DFT results

PtAl4Ge (P4/mmm), (101) facet, t_film = 6.9 Å by MS1 => work function Φ 3.84 eV
CdZn2S3 (Imm2), neutral S-site vacancy (VS) (next to 1 Cd and 3 Zn), cell size N_atoms = 30 by DD-PBE0 => computed maximum gap around the Fermi energy 2.973 eV, computed HOMO-LUMO energy gap ΔE_HL 2.973 eV
Pt11In5 (P2/m), neutral Pt-site vacancy (VPt) (site 3 of 7), platinum-rich, 32 atoms/cell by r2SCAN meta-GGA => defect formation energy 1.01 eV
NbCoAl (I4mm), Mn-for-Nb substitution (MnNb), 1 in every 9 substituted by DFT (PBEsol) => DOS within ~0.4 eV of E_F 0.792 states/eV per atom, spin polarization near the Fermi level -2.51 %, M_tot per cell 0.466 μ_B, maximum spin magnetic moment on a single atom 1.274 μ_B
TaZn2Al5 (C2/m), Ni-for-Zn substitution (NiZn), dopant: Ni, 12.5% by HSE06 hybrid DFT => DOS within ~0.4 eV of E_F 0.308 states/eV per atom
ScInAlN3 (P2/m), neutral In-site vacancy (VIn) (site 2 of 2), cell size N_atoms = 48 by r2SCAN meta-GGA => mean outward relaxation of the nearest neighbours around the defect 0.082 Å, maximum host-atom displacement 0.136 Å
WMnFeAl (F-43m), (110) facet, t_film = 8.2 Å by SOGGA => work function Φ 4.93 eV
CuCdAlS3 (Cm), neutral S-site vacancy (VS) (next to 1 Al, 2 Cd and 1 Cu), cell size N_atoms = 36 by DD-r2SCANH => computed maximum gap around the Fermi energy 2.087 eV, computed HOMO-LUMO energy gap ΔE_HL 2.087 eV
CoAl11 (P-3m1) by DFT (PBEsol) => unit cell dimension a 2.821 Å, c 26.98 Å
FeGa (R-3m), Ru substituting for Fe (site 1 of 3), 1 in 13 by r2SCAN meta-GGA => substitution energy 0.25 eV
La2FeAlO6 (I4/m), Cd-for-Fe substitution (CdFe), 1 in every 4 substituted by r2SCAN meta-GGA (remark: not the ground state) => unit cell dimension a 5.490 Å, c 7.808 Å, average bond length at the dopant site (6 nearest neighbors) 2.173 Å, per-atom volume change ΔV/V_0 2.192 %
BaCuSn2 (Cmcm), (001) surface, 4.6 Å film by DFT (PBEsol) => work function Φ 3.37 eV